First-principles data

Formula & Case & Method & Remark & Activation energy Ea (reference: reactants adsorbed separately) [eV] \\
\hline
cyclo[CH(O)CHCHCHCHCH](ads) + O(ads) → cyclo[CCH(O)CHCHCHCH](ads) + OH(ads) on Mo(111) & - & optB88-vdW//rev-vdW-DF2 & the same calculation in rev-vdW-DF2 missed its lab check & 1.45 \\
reaction Ru(C6H6)(tmm)* + O* → Ru(CH2C(CH)CH2)(C6H6)* + OH* on Ru(0001) & tmm: trimethylenemethane & rev-vdW-DF2 & this method missed its lab check & 1.49 \\